DFT results

Crystal & Symmetry & System & Functional & Remark & Result & experiment \\
\hline
SrZnOTe & #156 & - & r2SCAN meta-GGA & - & magnetic moment 0.00 Bohr magnetons per atom & - \\
ScInS2 & #166 & - & HSE06 hybrid DFT & - & calculated min. direct gap 2.18 eV & - \\
MgTiB4 & #191 & - & r2SCAN meta-GGA & - & energy above the lowest-energy combination of other phases 24 meV/atom & - \\
ordered Hf0.75Zr0.25O2 & #2 & - & r2SCAN, of the electrons alone, at long wavelengths & - & Δn 0.056; index of refraction 2.196 & - \\
NaCaMgSbSe & #156 & - & r2SCAN meta-GGA & - & bulk modulus B 40 GPa & - \\
Ti5Si3C & P63/mcm & (21-31) surface & r2SCAN meta-GGA & - & surface energy per unit area 2.43 J m⁻² & - \\
ordered Ga0.125Al0.875Sb & #216 & temperature: 300 & r2SCAN+rVV10 & - & lattice thermal conductivity along [001] at room temperature obtained by solving the BTE with r2SCAN force constants 41.54 W/m·K & - \\
PbLa4Si3O13 & #173 & - & r2SCAN meta-GGA & - & average volume per atom 14.2 A^3/atom & - \\
TiMoGeSi3(110) surface & #99 & - & r2SCAN meta-GGA & - & surface energy per unit area 1.81 J m⁻² & - \\
KZnInAs2 & #62 & - & HSE06+D3 & - & calculated min. direct gap 0.90 eV; calculated density 5.08 g/cm^3; energy above the lowest-energy combination of other phases -11 meV/atom & - \\
Ta3Nb3V2Ir8Ge8 & Pm & - & r2SCAN meta-GGA & - & average volume per atom 15.4 A^3/atom & - \\
RbTe2O6 & #186 & - & r2SCAN meta-GGA & - & average volume per atom 14.8 A^3/atom & - \\
AgRh2Ir3Sb4Se8 & #147 & - & r2SCAN+rVV10 & - & bulk modulus B 126 GPa & - \\
Ti2NbCN2 & #166 & - & r2SCAN meta-GGA & - & modulus of rigidity 199 GPa; Young modulus 489 GPa & - \\
BaMgAs2 & #44 & - & r2SCAN meta-GGA & - & bulk modulus B 43 GPa & - \\
PaRu3C & #221 & - & r2SCAN+rVV10 & - & ΔH_f -0.33 eV per atom & - \\
NaCoPtO4 & #74 & - & HSE06 hybrid DFT & - & highest Γ-point phonon frequency without LO–TO splitting (HSE06) 675 cm^-1; band strength A of the most intense infrared absorption with the HSE06 hybrid functional 1097 km/mol per formula unit; HSE06 total integrated infrared absorption intensity per unit volume 44.98 km/mol per Å³; relative contribution of the most intense peak to the total infrared intensity at the HSE06 level 32 %; HSE06 frequency of the most intense IR mode 563 cm^-1 & - \\
FeAsS & P21/c & - & r2SCAN+rVV10 & - & ΔH_f -0.41 eV per atom & - \\
TiTaCS2 & #62 & - & r2SCAN meta-GGA & - & average volume per atom 16.2 A^3/atom & - \\
Sc2GaAl5 & P4/mmm & spin-orbit: if heavy & r2SCAN meta-GGA & - & ρ_ph(300 K) along the best-conducting direction (r2SCAN, SOC-corrected where applicable) 7.39 μΩ cm; resistivity along the most resistive direction divided by that along the least resistive (r²SCAN, any spin-orbit correction included) 1.02; electrical resistivity due to phonon scattering at 77 K in the Ziman approximation, using r2SCAN with any correction for spin-orbit interaction 0.65 μΩ cm; d ln ρ_e-ph/dT at room temperature (r2SCAN, SOC-corrected where applicable) 0.402 % per K; electron transport relaxation time τ_tr at room temperature (Drude model, r2SCAN, incl. any SOC correction) 19.3 fs; r2SCAN plasma energy including any spin-orbit correction 5.84 eV & - \\
Sc2BeAl3 & #194 & - & r2SCAN meta-GGA & - & ΔH_f -0.41 eV per atom & - \\
K2Au & #140 & - & r2SCAN meta-GGA & - & bulk modulus B 11 GPa & - \\
Bi2AsS2 & C2/m & - & perturbation theory (r2SCAN) & - & optical dielectric constant (AMSET input) 15.1 & - \\
full-Heusler Ru2ZrSn & - & temperature: 300, mass of: Zr, mass: 47.9 & Boltzmann equation in r2SCAN+rVV10, with Zr's mass set to 47.9 & without scattering by electrons & r2SCAN Boltzmann-transport lattice thermal conductivity κ_lat at room temperature, averaged over x, y and z, with the mass of one element artificially changed 22.64 W/m·K; largest eigenvalue of κ_lat (r2SCAN, phonon BTE, T = 300 K, one element's mass altered) 22.64 W/m·K; lowest directional κ_L at room temperature (r2SCAN, phonon BTE, mass of one element altered) 22.64 W/m·K; r2SCAN-BTE phonon thermal conductivity anisotropy factor (highest/lowest direction) at room temperature after changing the atomic mass of one element 1.00; isotopically pure average lattice thermal conductivity at room temperature (r2SCAN, BTE, one element's mass changed) 26.81 W/m·K; lattice thermal conductivity along the a axis at room temperature from the Boltzmann transport equation in r2SCAN with the atomic mass of one element changed 22.64 W/m·K & - \\
K2I4O11 & #15 & - & HSE06 hybrid DFT & - & calculated E_gap 5.17 eV & - \\
CaTiPt2Sb2 & #122 & temperature: 300 & Boltzmann equation in PET-MAD, on a structure that the potential relaxed and DFT didn't & - & wave-like tunneling fraction of κ_L at room temperature from the Boltzmann transport equation with a machine learning potential 3.00 %; fraction of the scattering of heat-carrying phonons arising from four-phonon (4ph) processes at room temperature in a Boltzmann transport calculation with a machine learning interatomic potential (MLIP) 4.0 %; phonon mean free path at 50% cumulative lattice thermal conductivity at room temperature (BTE, machine-learning potential) 62.3 nm; 300 K lattice thermal conductivity (LTC) along a from the Peierls–Boltzmann equation using a machine-learned potential 3.23 W/m·K; b-axis lattice thermal conductivity at room temperature (machine-learned interatomic potential, phonon BTE) 3.23 W/m·K; κ_L,c(300 K) from MLIP + phonon BTE 3.24 W/m·K & - \\
Nb17V6Tc8O16 & #123 & - & r2SCAN meta-GGA & - & ΔH_f -1.63 eV per atom & - \\
Sr4Al2Ir2SbAsO6 & P4mm & - & DFT (PBEsol) & - & calculated density 7.33 g/cm^3; energy above the lowest-energy combination of other phases 37 meV/atom; density of states at the Fermi energy 0.22 per eV per atom & - \\
As2TeO8 & #14 & - & r2SCAN+rVV10 & - & bulk modulus B 86 GPa & - \\
Mg3Sb2 & P213 & - & HSE06 hybrid DFT & - & calculated min. direct gap 2.15 eV & - \\
BaZnBi2 & #139 & - & r2SCAN meta-GGA & - & modulus of rigidity 21 GPa; Young modulus 53 GPa & - \\
zinc-blende GaN & - & temperature: 300, grain: 1 & r2SCAN meta-GGA & - & lattice thermal conductivity along [001] at room temperature obtained by solving the BTE with r2SCAN force constants 224.05 W/m·K & GaN (P63mc): thermal conductivity = 2 W/(cm K) (single crystal, 1e+18 carriers per cm³, along c, 298 K, n-type, laser flash) \\